Calculated properties

| formula | symmetry | system | theory | remark | result |
|---|---|---|---|---|---|
| InAl2P2Sb | Cm | Se substituting for P (next to 2 Al and 2 In), 12.5% Se | DFT (r2SCAN) | - | cell length a 13.57 Å; b-axis length 4.209 Å; lattice parameter c 5.831 Å; ⟨d_NN⟩ (dopant site, 4-fold coordination) 2.634 Å; relative variation of the volume per atom 1.483 % |
| Ta3B2 | P4/mbm, #127 | iron at the tantalum position (12-fold site), 1 in 18 | OFR2 | doubtful: it includes the strain energy of another functional's geometry | substitution energy 0.56 eV |
| Nb2Ta5 | I4/mmm, #139 | (001)-oriented surface, 11.5 Å film | hybrid DFT (HSE06) | - | work function 3.63 eV |
| RuCo3Ni3Zn | Fmm2 | - | SCAN+rVV10 | - | density of states within about 0.4 eV of the Fermi energy 0.835 states/eV per atom; spin polarization ratio near the Fermi energy -16.83 %; largest local magnetic moment (spin contribution) 1.912 Bohr magnetons |